{"formula": "atomic F on CsCl-type RuSi (110), Ru/Si termination, Cl precoverage 3.1 nm⁻²", "case": "slab area 0.97 × 10⁻¹⁴ cm² per cell", "xc": "rev-vdW-DF2", "remark": "this method missed its lab check on clean surfaces", "E_ads (negative if bound) [eV]": -4.78, "weakening of adsorption relative to the clean surface (positive if weaker) [eV]": -0.08}
{"formula": "I adatom on the Si-terminated (011) facet of IrSi, with lattice parameters b < a < c and 8.9 I atoms per nm² preadsorbed", "case": "slab area 1.57 × 10⁻¹⁴ cm² per cell", "xc": "r2SCAN+rVV10//rev-vdW-DF2", "remark": "the same calculation in rev-vdW-DF2 missed its lab check on clean surfaces; the layer rearranges into a higher form than its reference, and a lower one may exist", "E_ads (negative if bound) [eV]": -0.99, "weakening of adsorption relative to the clean surface (positive if weaker) [eV]": 1.68}